DFT results

[r2SCAN] rhombohedral V3Nb2Si [R-3m, rhombohedral]: average net Bader charge per Nb atom = 0.50 e, average net Bader charge per V atom = 0.14 e, average net Bader charge per Si atom = -1.41 e